Calculated properties

crystal & symmetry & theory & formation energy per atom [eV/atom] \\
\hline
AgLaOTe & P4/nmm & PBE & -1.90 \\
ZnBe(SeCN)4 & P21 & r2SCAN & 0.05 \\
Y$_2$CBr$_2$ & P-3m1 & optB86b-vdW & -1.41 \\
Hg$_6$(PF$_6$)Te$_4$F$_3$ & I4/m & r2SCAN & -1.50 \\